{"compound": "hexagonal Ti-Rh compound Ti₅Rh₃", "space_group": "P6₃/mcm", "system": "neutral missing Rh atom (v_Rh), 32-atom cell", "method": "HSE12s", "density of states within about 0.4 eV of the Fermi level [states/eV per atom]": 0.846}